Computed values

Task: estimate the HSE06 result for the (60-1) surface of SrAs2O4 (No. 5) (top layer As (out of SrAsO), then O, AsO, O, SrAsO, O, AsO, O, SrO (out of SrAsO) and SrAsO, from the bulk band edges).
Answer: electron affinity χ 1.65 eV

Task: estimate the r2SCAN result for the (123) surface of Ba6Mg7F26 (Immm) (ending in F over 2 F, F, 2 F, MgF5, Mg and Ba3Mg2F2, from the bulk band edges).
Answer: electron affinity χ 0.42 eV

Q: What does r2SCAN give for the (201) surface of KEuPdO3 (No. 12) (top layer O, then Eu, from the bulk band edges)?
A: The electron affinity χ is 3.87 eV.

Task: estimate the HSE06 result for the (001) surface of K2Na(NH2)3 (No. 84) (top layer a half layer of K, then 2 H, from the bulk band edges).
Answer: electron affinity χ 1.11 eV

Q: What does r2SCAN give for the (01-1) surface of Y4Hf3O12 (No. 2) (top layer 2 O, then O, from the bulk band edges)?
A: The electron affinity χ is 1.75 eV.

Q: What does HSE06 give for the (0001) surface of Y2AlF9 (No. 164) (top layer a half layer of F, then Al, from the bulk band edges)?
A: The electron affinity χ is 3.23 eV.

Q: What does r2SCAN give for the (100) surface of LaGaOSe2 (No. 29) (top layer a half layer of O, then Ga, from the bulk band edges)?
A: The electron affinity χ is 3.80 eV.

Q: What does HSE06 give for the (100) surface of InMoO4 (No. 65) (top layer O, then InMoO2, from the bulk band edges)?
A: The electron affinity χ is 5.09 eV.

Task: estimate the HSE06 result for the (10-14) surface of AgInS2 (AIS) (No. 166) (top layer AgInS2, then AgInS2, from the bulk band edges).
Answer: electron affinity χ 4.66 eV

Task: estimate the HSE06 result for the (01-12) surface of AgRuF6 (No. 148) (top layer F, then 2 F, from the bulk band edges).
Answer: electron affinity χ 6.66 eV

Task: estimate the r²SCAN+rVV10 result for the (110) surface of Ag2Ga2Te3S (C2) (ending in Ag over Te, from the bulk band edges).
Answer: electron affinity χ 4.14 eV

Q: What does r2SCAN give for the (100) surface of ThNiSn (No. 216) (top layer Ni, then ThSn, from the bulk band edges)?
A: The electron affinity χ is 3.66 eV.

Q: What does HSE06 give for the (100) surface of PrY3S6 (No. 11) (top layer S, then Y, from the bulk band edges) (remark: 4f levels left out)?
A: The electron affinity χ is 3.82 eV.

Q: What does r²SCAN+rVV10 give for the (11-1) surface of AgGaTeSe (Cc) (ending in Te over Ga, from the bulk band edges)?
A: The electron affinity χ is 4.48 eV.

Task: estimate the r²SCAN+U result for the (11-20) surface of SrNi2F6 (No. 162) (top layer 2 F, then F, from the bulk band edges).
Answer: electron affinity χ 2.70 eV

Task: estimate the r2SCAN result for the (112) surface of scheelite-type lithium scandium tetrafluoride (top layer F, then F and F, from the bulk band edges).
Answer: electron affinity χ 2.60 eV